Within harmonic transition-state theory on optB88-vdW//rev-vdW-DF2, HCOOH* → COOH* + H* on Ir(211) precovered with 12.8 F/nm² (lateral cell area: 1.09 nm²) (remark: the same calculation in rev-vdW-DF2 missed its lab check on clean surfaces' barriers; the layer rearranges into a higher form than its reference, and a lower one may exist) is found to have a log₁₀ of the forward rate constant k_f (s⁻¹) at 200 °C of -1.7, a log₁₀ of the forward rate constant k_f (s⁻¹) at 300 °C of 0.7, a log₁₀ of the forward rate constant k_f (s⁻¹) at 400 °C of 2.5 and a log10 of the reverse rate coefficient in s⁻¹ per surface site at 300 °C, for unit coverages of the reacting species of 1.3.
CH3C(O)O* + O* → CH2C(O)O* + OH* on Rh(100) was studied in harmonic transition-state theory on r²SCAN+rVV10//rev-vdW-DF2 (remark: the same calculation in rev-vdW-DF2 missed its lab check on barriers), where its 200 °C forward rate constant per site at unit coverages, log10(k/s⁻¹) equals 2.5, its 300 °C forward rate constant per site at unit coverages, log10(k/s⁻¹) equals 3.9, its 400 °C forward rate constant per site at unit coverages, log10(k/s⁻¹) equals 4.9 and its log10 of the reverse rate coefficient in s⁻¹ per surface site at 300 °C, for unit coverages of the reacting species equals 4.2.
Within harmonic transition-state theory on RPBE//rev-vdW-DF2, the bond-breaking step HCOOH* → CHOH* + O* on oxygen-precovered ruthenium (0001), 9.8 O nm⁻² (lateral cell area: 1.02 nm²) (remark: the barrier may be too high, as the path starts above the reactants' lowest state) is found to have a log₁₀ of the forward rate constant k_f (s⁻¹) at 200 °C of -5.4, a log₁₀ of the forward rate constant k_f (s⁻¹) at 300 °C of -2.4, a log₁₀ of the forward rate constant k_f (s⁻¹) at 400 °C of -0.2, a log10 of the reverse rate coefficient in s⁻¹ per surface site at 300 °C, for unit coverages of the reacting species of 5.2 and a common logarithm of the reaction probability per surface collision from the gas phase at 300 °C, layer blocking not included of -18.7.
Within harmonic transition-state theory on r²SCAN+rVV10//rev-vdW-DF2, the reaction Mo((CH3)3CN)2(N(CH3)2)2* → Mo((CH3)3CN)(N(CH3)2)2* + (CH3)3CN* on Mo(321) precovered with 5.4 CH3 per nm² (1.67 nm² cell) (remark: the same calculation in rev-vdW-DF2 missed its lab check on clean surfaces' barriers; the layer rearranges into a higher form than its reference, and a lower one may exist; an adsorbed state may be short-lived; the barrier may be far too high, as the path may not begin at the reactant's lowest pose; the search may have missed a lower arrangement of the layer; no saddle was found on the path; may be too fast, as any rise to the separated fragments isn't counted) is found to have a log₁₀ of the forward rate constant k_f (s⁻¹) at 200 °C of 5.7, a log₁₀ of the forward rate constant k_f (s⁻¹) at 300 °C of 6.8 and a log₁₀ of the forward rate constant k_f (s⁻¹) at 400 °C of 7.6.
Within harmonic transition-state theory on optB88-vdW//rev-vdW-DF2, decomposition of adsorbed Hf(NH2)(HF)F2 to adsorbed Hf(NH2)F2 and adsorbed HF on Hf/N-terminated HfN(100) (remark: the same calculation in rev-vdW-DF2 missed its lab check on barriers; freeing the products takes more than this barrier; a reactant or product has no intact minimum) is found to have a log₁₀ of the forward rate constant k_f (s⁻¹) at 200 °C of 12.7, a log₁₀ of the forward rate constant k_f (s⁻¹) at 300 °C of 12.7 and a log₁₀ of the forward rate constant k_f (s⁻¹) at 400 °C of 12.7.